DFT results

tetragonal CaIrN (P4_2/mmc) | HSE06 hybrid DFT (remark: doubtful: it relaxed to a cell whose proportions differ from the given one's by over 8%) | bulk modulus: 127 GPa
tetragonal Ba2SrCaCu (P4/mmm) | PET-OMat-S (machine-learned potential) | bulk modulus: 13 GPa
tetragonal Sc2CoIn (P4/mmm) | HSE06 hybrid DFT | bulk modulus: 83 GPa
triclinic FrRuCl2F4 (P-1) | DFT (PBEsol) (remark: not the ground state) | bulk modulus: 10 GPa
cubic LaYAgZn (F-43m) | HSE06 hybrid DFT | bulk modulus: 56 GPa
tetragonal CaGaN (P4/nmm) | DFT (PBEsol) | bulk modulus: 84 GPa
orthorhombic gallium niobate (GaNbO4) (P2_12_12) | DFT (PBEsol) | bulk modulus: 180 GPa
NiIn2SnBi (P3m1) | PET-OMat-S (machine-learned potential) | bulk modulus: 48 GPa